Computed values

rSCAN predicts that GaNaAs (C2/m, No. 12) (under an applied pressure of 1.5 GPa) has a volume of 22.4 Å³/atom.